DFT results

Pt$_3$Ga$_5$Si in C2/c by DFT-HSE06 => calculated energy band gap 0.0 eV
ZnScF$_5$ in C2/c by DFT-HSE06 => calculated energy band gap 8.0 eV
Ag$_2$Au$_6$Si in P$\bar{6}$2m by DFT-HSE06 => calculated energy band gap 0.0 eV
La$_3$MgGaSe$_7$ in P6$_3$ by DFT-HSE06 => calculated energy band gap 2.8 eV
AgCdCl$_4$ in P2$_1$/c by r2SCAN+rVV10 => calculated energy band gap 0.6 eV
La$_2$YMg$_6$ in P6/mmm by DFT-r2SCAN => calculated energy band gap 0.0 eV
C$_{11}$H$_{17}$NO$_6$ in P2$_1$ by DFT-HSE06 => calculated energy band gap 6.5 eV
YNi4As in Cmmm by DFT-HSE06 => calculated energy band gap 0.0 eV
Sr$_3$Hf$_2$O$_7$ in Ccce by DFT-HSE06 => calculated energy band gap 5.7 eV
Ba$_2$NF in R3m by DFT-HSE06 => calculated energy band gap 2.4 eV
CuCdF$_5$ in P$\bar{1}$ by DFT-HSE06 => calculated energy band gap 3.1 eV
Cs3TmY2Te6 in C2/m by DFT-HSE06 (remark: 4f levels left out) => calculated energy band gap 1.9 eV
W$_5$Mo in Cmmm by DFT-r2SCAN => calculated energy band gap 0.0 eV
Cs$_3$SnF$_7$ in P4/mbm by DFT-HSE06 => calculated energy band gap 5.9 eV
anti-K2NiF4-type Ba$_4$Sb$_2$O by GW (G0W0 from r2SCAN) => calculated energy band gap 1.5 eV
Ni3FeSe4 in P-43m by DFT-HSE06 => calculated energy band gap 0.1 eV